DFT results

α-quartz silica, H–S complex (H_i–S_O), lowest-energy configuration for each charge state | r2SCAN (remark: not checked against measurements) | minimum principal component of the elastic dipole tensor, charge state +1, Fermi level at the valence band maximum (positive for expansion) 1.4 eV | intermediate principal value of the elastic dipole tensor (positive = expansive) for charge state +1, Fermi level at the VBM 2.6 eV | maximum eigenvalue of the elastic dipole tensor P_ij for q = +1 and E_F = E_VBM (positive = expansive) 9.1 eV
amorphous indium-gallium oxide (1:5 In:Ga), O atom (bonded to 3 Ga at 1.82 to 1.88 Å) (the higher in coupling of 2 such), defect-free quenched configuration #4 | r2SCAN with semicore states (remark: such values missed their lab check; a learned potential made the glass) | electric quadrupole coupling constant C_Q of the O-17 nucleus 5.28 MHz